amorphous HfO2 with 6.7 OH per nm², reaction SiMe2(nOct)(NMe2) → SiMe2(nOct)* + NMe2* (SiMe2(nOct)(NMe2) = (dimethylamino)dimethyl(octyl)silane), 2.39 nm² cell | optB88-vdW//r²SCAN+rVV10 (remark: not checked against measurements; one patch of a glass that a learned potential made; other bonds change too) | reaction energy (from the separated reactants to the adsorbed products): -1.25 eV